Calculated properties

We ran HSE06+D3(BJ) on Se (C222_1, #20) and found that its calculated E_gap is 1.60 eV. In the lab, Se (P3121) shows a band gap of 1.74 eV.

We ran r2SCAN on W5Mo7 (P2/m, #10) (+2% biaxial strain in the (001) plane) (remark: doubtful) and found that its index of refraction at 589 nm is 3.932.

We ran r2SCAN on Fe2Pt3Pd7 (C2/m, #12) and found that its speed of sound (longitudinal, polycrystalline) is 4.686 km s⁻¹, its isotropic aggregate VS is 2.269 km s⁻¹ and its Debye temperature from elastic constants is 310.3 K.

We ran PBEsol on Sc2FeGaC (P4/mmm, #123) and found that its average volume per atom is 14.6 Å3/atom.

When V5MnFe4 (P4/mmm, #123) (+3% biaxial strain in the (001) plane, other dimensions held) is calculated with PBEsol, the net magnetization is 0.30 μB per atom.

When C14H16Cu2N8S4 (P-1, #2) (at 0.5 GPa) is calculated with LDA, the maximum local spin moment is 0.413 μB.

We ran HSE06+D3(BJ) on C2H7N3O2 (P-1, #2) (at 3 GPa) and found that its lowest Γ-point phonon frequency excluding acoustic modes (imaginary reported as negative) is 84.63 cm⁻¹.

We ran r2SCAN on WMoP2Sb2 (Cm, #8) (-2.4% biaxial strain in the (001) plane) and found that its density of electronic states g(E) within roughly 0.2 eV on either side of the Fermi level is 0.179 states/eV per atom, its total energy per atom referenced to zero strain is 19.40 meV atom⁻¹ and its mean in-plane normal stress in the tension-positive convention is -7.419 GPa.

When MgS (F-43m, #216) is calculated with PBEsol, the enthalpy of formation is -1.41 eV atom⁻¹. Experiment gives MgS (Fm-3m) a formation enthalpy of -346 kJ/mol (298.15 K).

We ran SCAN on InSnTe2 (P4/mmm, #123) (remark: doubtful: it includes the strain energy of another functional's geometry) and found that its enthalpy of formation is -0.25 eV atom⁻¹.

When LuTaO4 (Cmc2_1, #36) (+2% uniaxial strain along [001]) is calculated with PET-MAD-S 1.6+D3(BJ) (machine-learned potential), the total energy per atom referenced to zero strain is 3.252 meV atom⁻¹ and the σ_uniaxial (tensile > 0) is 4.070 GPa.

We ran MACE-MPA-0 (machine-learned potential) on RuFe2ZnC (P4/mmm, #123) (+3.6% uniaxial strain along [001]) and found that its total energy per atom referenced to zero strain is 14.76 meV atom⁻¹ and its σ_uniaxial (tensile > 0) is 10.95 GPa.